Calculated properties

crystal	symmetry	theory	result
intermetallic Zr$_6$FeZn$_2$	P-62m, hexagonal	r2SCAN	real part of the dielectric function at 633 nm 0.11; optical dielectric constant (imaginary part, 633 nm) 21
YWO$_4$Br	P-1, triclinic	r2SCAN	C24 3.3 GPa; C25 -0.8 GPa; C26 2.3 GPa; C34 4.0 GPa; C35 3.5 GPa; C36 0.4 GPa
intermetallic Sc$_6$Ru$_5$Pd	Immm, orthorhombic	r2SCAN	3d-projected local density of states at the Fermi level per eV per scandium atom 0.43; 4d-projected local density of states at the Fermi level per eV per ruthenium atom 0.35; 4d-projected local density of states at the Fermi level per eV per palladium atom 0.098
lead iron chloride PbFeCl$_5$	C2/c, monoclinic	r2SCAN+U+rVV10	effective mass of holes in the c direction 0.23 m₀; hole effective mass perpendicular to the bc plane 4.2 m₀; effective hole mass parallel to b 18 m₀
Sc$_4$GeC$_2$As	P-6m2, hexagonal	r2SCAN	principal component of the electric field gradient at the arsenic site -22.1 ×10²¹ V/m²; As quadrupolar asymmetry parameter η$_Q$ 0.00; absolute value of the nuclear quadrupole coupling constant of arsenic 166 MHz; highest As NQR frequency 83.2 MHz
CuMn(PO$_4$)$_2$	P1, triclinic	HSE06	maximum absolute site-projected moment within Mn spheres 3.25 μ_B; maximum absolute site-projected moment within Cu spheres 1.19 μ_B; maximum absolute site-projected moment within O spheres 0.13 μ_B
Cu$_2$HfSeS$_2$	C2/m, monoclinic	r2SCAN	incompressibility 53 GPa
RbAg2F7	C2/c	r2SCAN shifted to the HSE06 gap	589 nm index of refraction with vibration direction nearly normal to (001) 1.59; RI at 589 nm (along b) 1.88; n(589 nm) at 5° from the a axis 1.93
intermetallic LaNiAg	Cmcm, orthorhombic	r2SCAN	5d-projected local density of states at the Fermi level per eV per lanthanum atom 0.96; 4f-projected local density of states at the Fermi level per eV per lanthanum atom 0.090; 3d-projected local density of states at the Fermi level per eV per nickel atom 0.51; 4d-projected local density of states at the Fermi level per eV per silver atom 0.034
ScIrCuIn	F-43m	r2SCAN	imaginary part of the dielectric constant due to interband transitions at 0.5 eV 62; imaginary part of the dielectric constant due to interband transitions at 0.75 eV 34; imaginary part of the dielectric constant due to interband transitions at 1 eV 19; imaginary part of the dielectric constant due to interband transitions at 1.25 eV 7.9; imaginary part of the dielectric constant due to interband transitions at 1.5 eV 11; imaginary part of the dielectric constant due to interband transitions at 2 eV 12
strontium magnesium plutonium oxide Sr$_2$MgPuO$_6$	P2$_1$/c, monoclinic	r2SCAN	conduction-band effective mass 17.00 m₀
strontium osmium oxide Sr$_3$Os$_2$O$_9$	R-3m, rhombohedral	r2SCAN	Fermi-level density of states 0.42 per eV per atom